{"formula": "rhodium aluminide", "sg": "Pm-3m", "case": "vacancy-mediated migration of gallium, on Al's site, paired with a vacancy of Al, rich limits set by the pure elements or spontaneous vacancies, ignoring other compounds", "xc": "RPBE on r2SCAN geometries", "remark": "the same calculation in r2SCAN missed its lab check; diffusion in real samples may be far faster", "Ea for diffusion, equilibrium cv, Rh-rich [eV]": 1.84, "Ea for diffusion, equilibrium cv, Al-rich [eV]": 3.43}